Simulation summary

gaseous Au(PH3)⁻, singlet, anion of: (phosphine)gold; ωB97X-D3(BJ); gold–phosphorus distance 3.058 Å
gaseous Au(PF3), name: (trifluorophosphine)gold; ωB97X-D3(BJ); gold–phosphorus distance 2.290 Å